Within r²SCAN, Y₃PON₄ [I4/mcm, #140] is found to have a formation energy per atom of -2.0 eV/atom.
ZnGaPO₄F₂ [Pna2₁, #33] was studied in HSE06, where its theoretical smallest valence-to-conduction band separation at the same k-point equals 6.00 eV, its theoretical E_g^SOC equals 5.99 eV, its density equals 4.69 g/cm^3 and its energy relative to the most stable decomposition products equals 61 meV/atom.
Within r²SCAN, Bi₇BePd₁₅Ni [P1, #1] (remark: with spin-orbit coupling) is found to have an energy relative to the most stable decomposition products of 85 meV/atom.
Within r²SCAN, Eu3F7 [P63/m] is found to have a theoretical VBM–CBM gap of 0.0 eV.